Task: estimate the PBEsol result for ErS2 (space group P4/nmm) (remark: doubtful).
Answer: density of states within about 0.2 eV of the Fermi energy 1.176 states/eV per atom and near-E_F spin polarization -87.64 %

Q: What does r²SCAN give for Co2PdSi6 (space group P-3m1) (-4.5% biaxial strain in the (10-10) plane)?
A: The density of states within about 0.2 eV of the Fermi energy is 0.218 states/eV per atom.